DFT results

bare monoclinic-phase HfO2 (-111) substrate, N atom (bonded to O of the surface) of reacted NF3 (split into NO (with O from the slab, with no bond to the surface) and 3 × F (on Hf)), coverage 0.76 per nm² by r2SCAN+rVV10 (remark: other products may be lower) → bond length N-O (to the surface) 1.10 Å, height above the adsorbate-free surface's top heavy atom 1.5 Å
ZrHfO4 [Pc], nitrogen atom occupying an oxygen lattice site neighboring an oxygen-site vacancy, polar orthorhombic phase, Hf and Zr in alternate (001) planes, charge +3, at a 3-fold site of O, C1 symmetry by PBEsol at r2SCAN's lattice → bond length N-O (at the defect) 1.494 Å
bixbyite In2O3 [Ia-3], N on O's site, charge +2, C1 symmetry by r2SCAN → bond length N-O (at the defect) 1.408 Å, net spin moment 1 μB
bare Si(100) in the p(2×2) buckled-dimer reconstruction, N atom (bonded to O and N, and to Si of the surface) of intact adsorbed N2O, coverage 0.85 per nm² by r2SCAN+rVV10 (remark: at best metastable, as a reacted form is lower) → bond length N-O 1.22 Å, bond length N-N 1.30 Å, bond length N-Si (to the surface) 1.94 Å, height above the adsorbate-free surface's top heavy atom 1.3 Å